trigonal WHfS2Te2 [P-3m1]; r2SCAN+D3(BJ); length of lattice vector a: 3.315 Å; c lattice constant: 28.03 Å; density ρ: 8.484 g/cm3; mean nearest-neighbour distance: 2.670 Å; distance from hafnium to the closest atom in its first coordination shell: 2.898 Å; first-shell Hf bond distance (max.): 2.899 Å